According to DFT (r2SCAN), monoclinic AgAlTeSe [Cc, No. 9] has a heat of formation of -0.58 eV per atom.
At the DFT (r2SCAN) level, TiV2C3 [Immm] shows a heat of formation of -0.68 eV per atom.